Computed values

PET-MAD-S 1.6 (machine-learned potential) run on BaAlS2F in P4/mmm, No. 123 finished: elastic stiffness constant C44 = 71.43 GPa
SevenNet-l3i5 (machine-learned potential) run on Li6TaNbO16 in C2 finished: E_f = -1.4 eV/atom
SCAN run on Pb4Nb2O9 in P-3m1, No. 164, under an applied pressure of 4 GPa finished: calculated Eg (direct) = 2.616 eV
WC run on ScCu2 in P6/mmm, No. 191, under an applied pressure of 3 GPa finished: calculated bandgap = 0.0 eV